Computed values

According to r2SCAN+rVV10, a substitutional Au impurity at the Cu site (AuCu) in CuSiO3 (space group Pmma) (sublattice concentration 1/6) (remark: not the ground state) has a substitution energy of 2.83 eV.
At the N12 level, a substitutional P impurity at the Sb site (PSb) (site 2 of 4) in ordered AlAs0.375Sb0.625 (space group Pm) (sublattice concentration 1/20) (remark: doubtful: it includes the strain energy of another functional's geometry) shows a substitution energy of -0.69 eV.
According to SevenNet-0 (machine-learned potential), a substitutional Ce impurity at the Nb site (CeNb) (site 2 of 2) in NbBiO4 (space group P-1) (sublattice concentration 1/4) has a substitution energy of -0.54 eV.
At the r2SCAN meta-GGA level, a substitutional S impurity at the O site (SO) in Hf6O (space group C2/m) (sublattice concentration 1/4) (remark: doubtful) shows a substitution energy of 3.27 eV.
According to HSE06 hybrid DFT, a substitutional W impurity at the Nb site (WNb) (8-fold site) in Ru7Nb6Ta (space group P-1) (sublattice concentration 1/12) (remark: doubtful: the cell isn't fully relaxed) has a substitution energy of 1.36 eV.
According to vdW-DF2, a substitutional Hf impurity at the Zr site (HfZr) (site 1 of 3) in NbZr5C5 (space group C2/m) (sublattice concentration 1/15) (remark: doubtful: it includes the strain energy of another functional's geometry) has a substitution energy of 0.00 eV.
At the DFT (PBEsol) level, a substitutional Sn impurity at the Fe site (SnFe) in L12-ordered PtFe3 (sublattice concentration 1/24) shows a substitution energy of -0.31 eV.
At the HSE06 hybrid DFT level, Ni substituting for Al (5-fold site) in La2CuGa4Al3 (space group C222) (1 in 9) shows a substitution energy of -0.93 eV.
According to r2SCAN+SOC, a substitutional Ti impurity at the Nb site (TiNb) in ordered Ta0.75Nb0.25Mo (space group P4/mmm) (sublattice concentration 1/4) (remark: doubtful: it includes the strain energy of another functional's geometry) has a substitution energy of 0.22 eV.
At the r2SCAN meta-GGA level, a substitutional Se impurity at the Te site (SeTe) in TiCu2Rb2Te4 (space group C222) (sublattice concentration 1/16) shows a substitution energy of -0.55 eV.
At the PET-OMat-S (machine-learned potential) level, a substitutional Hf impurity at the Ca site (HfCa) (next to 3 Ba, 1 Ca and 4 Sr) in Ca3Sr2Ba2 (space group R-3m) (sublattice concentration 1/12) shows a substitution energy of 2.40 eV.
According to DFT (PBEsol), a substitutional As impurity at the Te site (AsTe) (site 2 of 2) in ordered CdS0.25Te0.75 (space group Amm2) (sublattice concentration 1/12) has a substitution energy of 1.37 eV.
At the r2SCAN-L level, a substitutional Ru impurity at the Ta site (RuTa) (6-fold site) in ε-TaN (space group P-62m) (sublattice concentration 1/18) (remark: doubtful: it includes the strain energy of another functional's geometry) shows a substitution energy of 4.01 eV.
According to DFT-LDA, a substitutional Mo impurity at the Pd site (MoPd) (site 1 of 4) in keithconnite (Pd20Te7) (sublattice concentration 1/20) (remark: doubtful: it includes the strain energy of another functional's geometry) has a substitution energy of 1.53 eV.
At the vdW-DF3-opt2 level, a substitutional Al impurity at the Ta site (AlTa) in MAX-phase GaTa2C (sublattice concentration 1/16) (remark: doubtful: it includes the strain energy of another functional's geometry) shows a substitution energy of 1.72 eV.
At the r2SCAN meta-GGA level, a substitutional P impurity at the Ni site (PNi) in trirutile Ta2NiO6 (sublattice concentration 1/4) shows a substitution energy of 1.94 eV.
According to DFT (PBEsol), a substitutional Sn impurity at the As site (SnAs) in ZnPdLa2As2O2 (space group P-4m2) (sublattice concentration 1/8) has a substitution energy of 0.44 eV.
According to MACE-MPA-0 (machine-learned potential), a substitutional Sr impurity at the Ca site (SrCa) in CoFeCaC2 (space group I-4m2) (sublattice concentration 1/5) has a substitution energy of 0.30 eV.
According to HSE06 hybrid DFT, a substitutional Bi impurity at the Sn site (BiSn) (next to 2 Si and 2 Sn) in Sn4Ge3Si5 (space group Pm) (sublattice concentration 1/8) (remark: doubtful) has a substitution energy of 0.87 eV.
At the DFT (PBEsol) level, a substitutional Sn impurity at the Al site (SnAl) (10-fold site) in Al5Ni (space group I4/mcm) (sublattice concentration 1/40) shows a substitution energy of 0.96 eV.
At the HSE06 hybrid DFT level, a substitutional Ge impurity at the Sc site (GeSc) (site 1 of 2) in ScY3O6 (space group R-3) (sublattice concentration 1/4) shows a substitution energy of 7.47 eV.
At the PET-OMat-S (machine-learned potential) level, a substitutional Mg impurity at the Zn site (MgZn) in chalcopyrite-type SnZnSb2 (sublattice concentration 1/10) shows a substitution energy of -0.23 eV.
According to HSE06 hybrid DFT, a substitutional Pt impurity at the W site (PtW) in WB (space group C2/c) (sublattice concentration 1/14) has a substitution energy of 1.82 eV.
According to SevenNet-0 (machine-learned potential), a substitutional Sr impurity at the Y site (SrY) (site 3 of 3) in Y5LaSb6 (space group C2/m) (sublattice concentration 1/15) has a substitution energy of 0.58 eV.
At the PET-OMat-S+D3(BJ) (machine-learned potential) level, a substitutional As impurity at the Se site (AsSe) in Tl2MgSiSe4 (space group I-42m) (sublattice concentration 1/16) shows a substitution energy of 1.83 eV.
At the rVV10 level, a substitutional Ge impurity at the Ti site (GeTi) in 1T-TiS2 (sublattice concentration 1/9) shows a substitution energy of 3.92 eV.
According to r2SCAN+SOC, a substitutional Nb impurity at the Ti site (NbTi) in ordered Zr0.5Ti0.5Fe (space group P4/mmm) (sublattice concentration 1/8) (remark: doubtful: it includes the strain energy of another functional's geometry) has a substitution energy of 0.75 eV.
According to DFT (PBEsol), a substitutional In impurity at the Ga site (InGa) (9-fold site) in Ga5Mn (space group I4/mcm) (sublattice concentration 1/20) has a substitution energy of 0.31 eV.
At the r2SCAN+SOC level, a substitutional Zn impurity at the Ga site (ZnGa) (site 1 of 3) in SnGa4Pd3Ba2 (space group C222) (sublattice concentration 1/12) (remark: doubtful: it includes the strain energy of another functional's geometry) shows a substitution energy of 0.28 eV.
According to HSE06 hybrid DFT, a substitutional Ag impurity at the Hg site (AgHg) (site 1 of 3) in wattersite Hg5CrO6 (sublattice concentration 1/10) (remark: doubtful: it includes the strain energy of another functional's geometry) has a substitution energy of 0.83 eV.
According to PET-MAD-S 1.6 (machine-learned potential), a substitutional Zn impurity at the Ga site (ZnGa) (site 2 of 3) in Ga4Pd3IrY2 (space group P-4m2) (sublattice concentration 1/12) has a substitution energy of 0.31 eV.
According to SevenNet-l3i5 (machine-learned potential), a substitutional Hf impurity at the Ti site (HfTi) in Mo5Nb2Ti (space group I4/mmm) (sublattice concentration 1/4) has a substitution energy of 0.43 eV.